Computed values

1. Cl at the Σ11 (113)[1-10] symmetric tilt grain boundary in fcc Rh, one solute atom per 0.84 nm²: PBEsol (remark: the same calculation in r2SCAN missed its lab check) lowest segregation energy, referenced to a substitutional site in bulk Rh (negative values favour segregation) -0.80 eV